With GGA-PBEsol, we obtain for a 2D sheet of As<sub>2</sub>Se<sub>3</sub> (under an in-plane biaxial strain of +0.8%) a lowest zone-center optical phonon frequency (negative if imaginary) of 24.43 cm^-1.